First-principles data

r2SCAN run on 3C-SiC (F-43m), interstitial F, charge -1 finished: isotropic on-site force constant of F = 14.8 eV/Å²